DFT results

Q: What does GGA-PBEsol give for ordered In0.5Ga0.5P0.5As0.5 in Pmn2_1, No. 31?
A: The K_0 is 67 GPa.

Q: What does MACE-MPA-0 (machine-learned potential) give for CsRbLiInCl6 in F-43m, No. 216?
A: The K_0 is 21 GPa.

Task: estimate the GGA-PBE result for RuNiGe2 in P21.
Answer: K_0 148 GPa

Task: estimate the MACE-MPA-0 (machine-learned potential) result for TaNbN2 in Imm2.
Answer: K_0 407 GPa

Q: What does GGA-PBE give for AlAg3 in Pm-3m, No. 221?
A: The K_0 is 96 GPa.

Q: What does r²SCAN give for ordered CuAl0.5In0.5Se2 in I-4, No. 82?
A: The K_0 is 66 GPa.

Q: What does SevenNet-l3i5 (machine-learned potential) give for ordered Ge0.375Sn0.375Si0.25 in Cm, No. 8?
A: The K_0 is 59 GPa.

Task: estimate the PET-OMat-S (machine-learned potential) result for EuIn2Bi2 in P-3m1, No. 164.
Answer: K_0 29 GPa

Task: estimate the SevenNet-l3i5 (machine-learned potential) result for Mg2CdZn3O6 in Cm, No. 8.
Answer: K_0 117 GPa

Task: estimate the WC result for MgSn3Se4 in Pm-3m, No. 221.
Answer: K_0 57 GPa

Q: What does MACE-MPA-0+D3(BJ) (machine-learned potential) give for Sc3In2N5 in C2/m?
A: The K_0 is 190 GPa.

Q: What does MACE-MPA-0 (machine-learned potential) give for Pt3Au2Cu in C2/m, No. 12?
A: The K_0 is 195 GPa.

Q: What does PET-OMAD-S (machine-learned potential) give for NbW2Mo in Imm2?
A: The K_0 is 250 GPa.

Q: What does MACE-MPA-0+D3(BJ) (machine-learned potential) give for ordered Bi2S1.5Se1.5 in C2/m, No. 12?
A: The K_0 is 35 GPa.

Q: What does PET-MAD-S 1.6 (machine-learned potential) give for ordered In0.5Ga0.5As0.75Sb0.25 in Pmm2, No. 25?
A: The K_0 is 54 GPa.

Task: estimate the GFN1-xTB (tight binding) result for PbGeSi4N8 in Pm, No. 6.
Answer: K_0 147 GPa